PBEsol on HSE06 geometries gives interstitial Fe in monoclinic HfO2 (P21/c) (charge -1, spin 1/2, about C1 symmetry, nucleus: Hf with 7 O at 2.10 to 2.26 Å and 1 Fe at 2.70 Å, 2.7 Å from the atom with the most spin) (remark: hardly checked against measurements for such a metal; the orbital term is left out, and may be large; the isotropic part lacks core polarization) a ¹⁷⁷Hf isotropic hyperfine parameter a_iso of -3.96 MHz and a ¹⁷⁷Hf dipolar HFC A_dip (A∥ = A_iso + 2A_dip) of -1.68 MHz.
PBEsol on HSE06 geometries gives the Hᵢ–F_O pair in HfZrO₄ (Pc, No. 7) (polar orthorhombic phase, Hf and Zr in alternate (001) planes, charge +1, spin 1/2, on the O site with 1 Hf and 2 Zr at a mean 2.11 Å, about C1 symmetry, nucleus: Hf with 7 O at 2.05 to 2.24 Å, 3.4 Å from the atom with the most spin) (remark: hardly checked against measurements for such a metal; this charge is never the stable one; the isotropic part lacks core polarization) a ¹⁷⁷Hf isotropic hyperfine parameter a_iso of 23.7 MHz and a ¹⁷⁷Hf dipolar HFC A_dip (A∥ = A_iso + 2A_dip) of -0.96 MHz.